First-principles data

Al2AsSb in P3m1, +0.5% biaxial strain in the (0001) plane by r2SCAN meta-GGA => strain energy per atom 0.582 meV/atom, average in-plane stress (tensile positive) 0.716 GPa
NaH$_2$N in P$\bar{4}$2$_1$m, no. 113, -1.5% biaxial strain in the (001) plane, other dimensions held by r2SCAN+D3(BJ) => strain energy per atom 1.066 meV/atom, average in-plane stress (tensile positive) -1.266 GPa
ceria (CeO$_2$) in Fm$\bar{3}$m, no. 225, +1.6% uniaxial strain along [110] by PET-OMat-S (machine-learned potential) => strain energy per atom 1.604 meV/atom, longitudinal stress in uniaxial tension (+) or compression (−) 2.326 GPa
Si2N2O in Cmc21, +1.6% biaxial strain in the (100) plane by PET-MAD-S 1.6 (machine-learned potential) => strain energy per atom 5.432 meV/atom, average in-plane stress (tensile positive) 4.639 GPa
lead tin selenide (Pb$_3$SnSe$_4$) in R$\bar{3}$m, no. 166, -3% biaxial strain in the (0001) plane by CHGNet 0.3.0 (machine-learned potential) => strain energy per atom 2.861 meV/atom, average in-plane stress (tensile positive) -0.491 GPa
hexagonal FeGe, -3.6% uniaxial strain along [1-100] by PET-OMat-S (machine-learned potential) => strain energy per atom 12.36 meV/atom, longitudinal stress in uniaxial tension (+) or compression (−) -7.446 GPa
scandium iodide (ScI$_3$) in R$\bar{3}$, no. 148, -1.5% biaxial strain in the (0001) plane by rVV10 => strain energy per atom 2.447 meV/atom, average in-plane stress (tensile positive) -0.717 GPa
hexagonal diamond Si, -0.5% uniaxial strain along [0001] by PET-MAD-S 1.6 (machine-learned potential) => strain energy per atom 0.263 meV/atom, longitudinal stress in uniaxial tension (+) or compression (−) -0.878 GPa
Cd$_3$Hg$_3$Se$_2$Te$_4$ in Cm, no. 8, -1.2% uniaxial strain along [010] by DFT (PBEsol) => strain energy per atom 0.591 meV/atom, longitudinal stress in uniaxial tension (+) or compression (−) -0.488 GPa
La2TiNbGe2 in P-4m2, +2% biaxial strain in the (001) plane by MACE-MPA-0 (machine-learned potential) => strain energy per atom 6.485 meV/atom, average in-plane stress (tensile positive) 2.188 GPa
Li2AlGaI8 in C2, -1.5% uniaxial strain along [001] by SevenNet-l3i5 (machine-learned potential) => strain energy per atom 0.147 meV/atom, longitudinal stress in uniaxial tension (+) or compression (−) -0.071 GPa
Mg-Pb compound Mg$_2$Pb$_3$ in R$\bar{3}$m, no. 166, +1.2% shear strain between [0001] and [11-20] by EAM (force field) (remark: doubtful: it relaxed to a cell whose proportions differ from the given one's by over 8%) => strain energy per atom 0.143 meV/atom, shear stress τ 0.141 GPa